First-principles data

compound  space group  case  functional  remark  result
ruthenium oxide (RuO$_2$)  P4$_2$/mnm  one F atom captured by the O monovacancy, 3 Ru and 1 O around the fluorine atom  RPBE on rescaled r2SCAN geometries  not checked against measurements; run without spin, though r2SCAN would give the crystal moments  ZPE-uncorrected E$_{bind}$(F_i–vacancy) with attraction taken as positive 6.02 eV; energy released when the vacancy captures an interstitial F atom (positive if exothermic, with r²SCAN zero-point correction) 6.03 eV
HfB2  P6/mmm  F trapped at a vacancy of Hf, F next to 6 B and 2 Hf  DFT (r2SCAN)  not checked against measurements  ZPE-uncorrected E$_{bind}$(F_i–vacancy) with attraction taken as positive 3.02 eV; interstitial F–vacancy binding energy including zero-point energy (positive = attractive) 3.06 eV
tantalum boride (TaB$_2$)  P6/mmm  one F atom captured by the Ta monovacancy, F adjacent to 1 B, with B of the host shifted off the regular lattice sites  PBEsol on rescaled r2SCAN geometries  not checked against measurements; the real crystal is probably full of vacancies, unlike this ideal one  ZPE-uncorrected E$_{bind}$(F_i–vacancy) with attraction taken as positive 3.86 eV; energy released when the vacancy captures an interstitial F atom (positive if exothermic, with r²SCAN zero-point correction) 3.85 eV
titanium aluminum nitride (Ti$_2$AlN)  P6$_3$/mmc  one F atom captured by the Ti monovacancy, 1 Al and 2 Ti around the fluorine atom  r2SCAN+rVV10 on rescaled r2SCAN geometries  not checked against measurements  ZPE-uncorrected E$_{bind}$(F_i–vacancy) with attraction taken as positive 1.00 eV; energy released when the vacancy captures an interstitial F atom (positive if exothermic, with r²SCAN zero-point correction) 0.97 eV
tantalum nitride (Ta$_4$N$_5$)  I4/m  one F atom captured by the Ta monovacancy, 2 Ta and 3 N around the fluorine atom  r2SCAN+rVV10 on rescaled r2SCAN geometries  not checked against measurements  ZPE-uncorrected E$_{bind}$(F_i–vacancy) with attraction taken as positive 0.98 eV; energy released when the vacancy captures an interstitial F atom (positive if exothermic, with r²SCAN zero-point correction) 0.97 eV
titanium aluminum carbide (Ti$_2$AlC)  P6$_3$/mmc  one F atom captured by the Al monovacancy, F adjacent to 3 Ti  RPBE on rescaled r2SCAN geometries  not checked against measurements  ZPE-uncorrected E$_{bind}$(F_i–vacancy) with attraction taken as positive 1.67 eV; energy released when the vacancy captures an interstitial F atom (positive if exothermic, with r²SCAN zero-point correction) 1.65 eV
WSi2  I4/mmm  F trapped at a vacancy of W, F next to 1 Si  RPBE on rescaled r2SCAN geometries  not checked against measurements  ZPE-uncorrected E$_{bind}$(F_i–vacancy) with attraction taken as positive 4.34 eV; energy released when the vacancy captures an interstitial F atom (positive if exothermic, with r²SCAN zero-point correction) 4.36 eV